clean Co(0001) surface, surface Co atom (bonded to H and 9 Co; level with the adsorbate-free surface's top heavy atom; one of 3 alike) beside adsorbed atomic H, 1.19 nm⁻² coverage / RPBE ΔSCF on r2SCAN+rVV10 geometries (remark: about the mean of a spin-split line) / Co 2p3/2 BE shift from the substrate signal: -0.14 eV